Computed values

Calculations on cleavage through a sheet of Ru on Rh sites in the (111) plane of Rh (Fm-3m) (4.0 Ru per nm² or 1 per 4 primitive cells of the plane, neutral cell, cut between atomic planes 2.19 Å apart) with RPBE on rescaled r2SCAN geometries (remark: the same calculation in r2SCAN missed its lab check; may be of another magnetic state) yield a segregation energy per Ru atom from the bulk to the relaxed fracture surface (negative for an embrittler) of 0.27 eV and a relative change in relaxed W_sep vs. the pure crystal of 4.6 %.